Computed values

Si(100)-(2×1), with one H on each dimer atom, then modified (H replaced by Br: 6.8 per nm²), recoil ejection of SiBr from the surface, kick along the outward normal to the group SiBr as a whole, which has 3 Si-Si bonds to the surface and whose Si lies 2.10 Å below the highest atom, 1.18 nm² cell at 0 K, one trajectory after a recoil of 16.44 eV | r2SCAN molecular dynamics | change in potential energy ΔU at t = 9.62 fs: 0.92 eV | change in potential energy ΔU at t = 19.75 fs: 2.69 eV | change in potential energy ΔU at t = 30.22 fs: 4.42 eV | change in potential energy ΔU at t = 43.05 fs: 5.61 eV | change in potential energy ΔU at t = 54.62 fs: 6.50 eV | change in potential energy ΔU at t = 66.84 fs: 7.49 eV
a Si vacancy with added 3 H near the interface of nitrided SiO2 on 4H-SiC(11-20), 2.2 Å into the 4H-SiC from interface 1 | hybrid DFT (HSE06) (remark: one site in one model; a metastable level; the defect moves or rebonds away from this site; includes a wider rearrangement of the stack; its depth differs with its charge; this method missed its lab check) | E(+3/+2) − EV in terms of the 4H-SiC valence band edge: 0.51 eV